DFT results

monoclinic Sr$_4$PBr$_5$ (No. 12), temperature: 300 K by r2SCAN+rVV10 → median mean free path of heat-carrying phonons 9.6 nm, median heat-carrier speed 1.4 km/s, median phonon lifetime (heat-carrying modes) 7.1 ps
α-BeCl$_2$ (No. 72), temperature: 300 K by r2SCAN+rVV10 → median mean free path of heat-carrying phonons 8.8 nm, median heat-carrier speed 4.2 km/s, median phonon lifetime (heat-carrying modes) 2.6 ps
monoclinic B$_4$C (No. 8), temperature: 600 K by r2SCAN → median mean free path of heat-carrying phonons 98 nm, median heat-carrier speed 8.7 km/s, median phonon lifetime (heat-carrying modes) 10 ps
orthorhombic MgCuO2 (Cmme), calculated at 600 K by r2SCAN → median mean free path of heat-carrying phonons 17 nm, median heat-carrier speed 3.9 km/s, median phonon lifetime (heat-carrying modes) 4.0 ps
NiGe(BO3)2 (R-3), at 300 K by r2SCAN+U → median mean free path of heat-carrying phonons 58 nm, median heat-carrier speed 4.6 km/s, median phonon lifetime (heat-carrying modes) 12 ps
trigonal Li$_2$CeP$_2$ (No. 164), temperature: 600 K by r2SCAN → median mean free path of heat-carrying phonons 27 nm, median heat-carrier speed 2.9 km/s, median phonon lifetime (heat-carrying modes) 8.3 ps
orthorhombic ZrGeSe3S (Cmc2_1), calculated at 600 K by r2SCAN+rVV10 → median mean free path of heat-carrying phonons 23 nm, median heat-carrier speed 2.1 km/s, median phonon lifetime (heat-carrying modes) 10 ps
rhombohedral ZnMn(CO$_3$)$_2$ (No. 148), temperature: 600 K by r2SCAN+U → median mean free path of heat-carrying phonons 6.0 nm, median heat-carrier speed 3.2 km/s, median phonon lifetime (heat-carrying modes) 1.8 ps